Calculated properties

| crystal | system | method | remark | mean Pd-Pd bond length [Å] | mean Pd-Si distance [Å] |
|---|---|---|---|---|---|
| a-Pd80Si20 | spin-unpolarized, bonds defined by d ≤ r_cov(A) + r_cov(B) + 0.45 Å | r²SCAN | a learned potential made the glass | 2.86 | 2.48 |